formula; symmetry; functional; result
rutile tin dioxide; P42/mnm, tetragonal; derived from AFQMC on cohesion (with the RPA's size correction); electron correlation contribution to the cohesive energy 2.20 eV atom⁻¹
Mn6GeSi; P4/mmm, tetragonal; r²SCAN; compression modulus 139 GPa